At the RPBE//r2SCAN+rVV10 level, the reaction O-H* + O-GeMe3* → (O)2GeMe2* + CH4 (later ligand exchange; following O-H* + GeMe4 → O-GeMe3* + CH4; the grafted Ge is bonded to one O of the surface) on a-SiO2 surface with an areal OH density of 4.1 × 10¹⁴ cm⁻² (1.45 nm² supercell) (remark: r2SCAN+rVV10 missed its lab check on barriers; one patch of a glass that a learned potential made) shows an Ea of 2.09 eV and a transition-state energy relative to the adsorbed products of 2.42 eV. According to RPBE//r2SCAN+rVV10, the reaction Si-N-H* + AlCl3 → Si-N-AlCl2* + HCl (next cycle's ligand exchange; following N-H* + SiCl4 → N-SiCl3* + HCl and then N-SiCl3* + NH3 → N-SiCl2(NH2)* + HCl and then N-SiCl2(NH2)* + NH3 → N-SiCl(NH2)2* + HCl and then N-SiCl(NH2)2* + NH3 → N-Si(NH2)3* + HCl; the grafted Si is bonded to one NH of the surface) on (0001)-oriented beta-Si3N4 with surface concentrations of 6.0 NH2/nm2 and 6.0 NH/nm2 (1.50 nm² supercell) (remark: r2SCAN+rVV10 missed its lab check on barriers) has a ΔE‡ relative to the adsorbed reactants of 0.89 eV, a ΔE‡ relative to separated reactants of -0.48 eV, a transition-state energy relative to the adsorbed products of 0.19 eV and an overall activation energy (maximum energy increase from any state to any later state, including desorption) of 0.89 eV.